Computed values

rhombohedral Re4S4TeSe3 (R3m) was studied in DFT (PBEsol), where its bulk elastic modulus equals 92 GPa.

In2PAs (P21/m) was studied in GFN1-xTB (tight binding), where its bulk elastic modulus equals 26 GPa.

Within PET-OMat-S (machine-learned potential), tetragonal Rb2AuI (P4/mmm) is found to have a bulk elastic modulus of 11 GPa.

hexagonal Hf4SbC2As (P-6m2) was studied in DFT (PBEsol), where its bulk elastic modulus equals 166 GPa.

CaInCrF6 (P312) was studied in SevenNet-l3i5 (machine-learned potential), where its bulk elastic modulus equals 30 GPa.

tetragonal Tl2LiIrCl6 (I4/m) was studied in DFT (r2SCAN), where its bulk elastic modulus equals 30 GPa.

tetragonal K2NaNbSe4 (I-42m) was studied in DFT-LDA, where its bulk elastic modulus equals 23 GPa.

trigonal Mg4GeSiO8 (P3m1) was studied in DFT (PBEsol), where its bulk elastic modulus equals 115 GPa.

tetragonal Nb2In (I4/mmm) was studied in hybrid DFT (HSE06), where its bulk elastic modulus equals 144 GPa.

orthorhombic Hg3ZnSeSTe2 (Amm2) was studied in DFT-LDA, where its bulk elastic modulus equals 55 GPa.

orthorhombic Ag3NbS2Se2 (Cmm2) was studied in PET-OMat-S (machine-learned potential), where its bulk elastic modulus equals 23 GPa.

LaPdTe (P-6m2) was studied in hybrid DFT (HSE06), where its bulk elastic modulus equals 83 GPa.

tetragonal Sr2Ca2Sb2S (I4/mmm) was studied in PET-OMat-S (machine-learned potential), where its bulk elastic modulus equals 37 GPa.

Within SevenNet-l3i5 (machine-learned potential), monoclinic Hf2TiO6 (C2/m) is found to have a bulk elastic modulus of 140 GPa.

Within rVV10, triclinic NbTe2IBr (P-1) is found to have a bulk elastic modulus of 23 GPa.

Within DFT (PBEsol), Sr3Sc2O5S (P4/mmm) is found to have a bulk elastic modulus of 92 GPa.

monoclinic K2PbBr4 (C2/m) was studied in PET-MAD-S 1.6 (machine-learned potential), where its bulk elastic modulus equals 15 GPa.

tetragonal PdAuIn4 (P4/mmm) was studied in DFT (PBEsol), where its bulk elastic modulus equals 82 GPa.

Pt4S5Te3 (P3m1) was studied in rVV10, where its bulk elastic modulus equals 44 GPa.

Within HSE12s, WCrN (P4/nmm) is found to have a bulk elastic modulus of 374 GPa.

Within PET-MAD-S 1.6 (machine-learned potential), rhombohedral KF3 (R-3m) is found to have a bulk elastic modulus of 29 GPa.

Within PET-OMAD-S (machine-learned potential), double perovskite Ba2MgTeO6 is found to have a bulk elastic modulus of 120 GPa.

triclinic CuHg2GaTe2SeS (P1) was studied in DFT (PBEsol), where its bulk elastic modulus equals 55 GPa.

Within PET-MAD-S 1.6 (machine-learned potential), PtPd2In (P4/mmm) is found to have a bulk elastic modulus of 144 GPa.

monoclinic Ca2O2Br2Cl (Cm) was studied in DFT (PBEsol), where its bulk elastic modulus equals 29 GPa.

orthorhombic Ti3W5 (Pmm2) was studied in PET-OMAD-S (machine-learned potential), where its bulk elastic modulus equals 219 GPa.

hexagonal YAlGa (P-6m2) was studied in GAM (remark: doubtful: it relaxed to a cell whose proportions differ from the given one's by over 8%), where its bulk elastic modulus equals 89 GPa.

Within hybrid DFT (HSE06), monoclinic La4PdPtSi6 (C2) is found to have a bulk elastic modulus of 101 GPa.

rhombohedral Cs2Rb2BeP2 (R-3m) was studied in BEEF-vdW, where its bulk elastic modulus equals 14 GPa.

Within SevenNet-l3i5 (machine-learned potential), tetragonal AgMn2TlTe4 (I-42m) is found to have a bulk elastic modulus of 42 GPa.

Within DFT-LDA, tetragonal TiCoAl (I4mm) is found to have a bulk elastic modulus of 166 GPa.

orthorhombic Li2SOH2 (Pmn21) was studied in DFT (PBEsol), where its bulk elastic modulus equals 33 GPa.